- RbLiNpCl6 [P-31c]: r²SCAN+rVV10 formation energy per atom -2.23 eV atom⁻¹
- BaYB12 [P4/mmm]: r²SCAN formation energy per atom -0.49 eV atom⁻¹
- Ta2Zn3Al [P63/mmc]: r²SCAN formation energy per atom -0.26 eV atom⁻¹
- Ba6Au3Sb [P21/m]: r²SCAN formation energy per atom -0.78 eV atom⁻¹
- NdMn2Ge2 [I4/mmm]: r²SCAN formation energy per atom -0.62 eV atom⁻¹
- KPdPu2Se4 [Cmcm]: r²SCAN+rVV10 formation energy per atom -1.53 eV atom⁻¹
- FrKTe4 [P4/mmm]: r²SCAN+rVV10 formation energy per atom -0.67 eV atom⁻¹
- Ba2CuZn [P63/mmc]: r²SCAN+rVV10 formation energy per atom -0.10 eV atom⁻¹
- Ho4Po3S4 [C2/m]: r²SCAN+rVV10 formation energy per atom -1.89 eV atom⁻¹
- CdGaCl3 [Pnma]: r²SCAN+rVV10 formation energy per atom -1.17 eV atom⁻¹
- LaYGa2 [Amm2]: r²SCAN formation energy per atom -0.71 eV atom⁻¹
- BaCrSbO6 [P312]: r²SCAN+U formation energy per atom -2.11 eV atom⁻¹
- PuSnCl5 [P21/m]: r²SCAN+rVV10 formation energy per atom -1.88 eV atom⁻¹
- La3N2S [P-3m1]: r²SCAN formation energy per atom -1.85 eV atom⁻¹
- Ti3P [I-4]: r²SCAN formation energy per atom -0.91 eV atom⁻¹
- LaAgAuAl2 [I-4m2]: r²SCAN formation energy per atom -0.57 eV atom⁻¹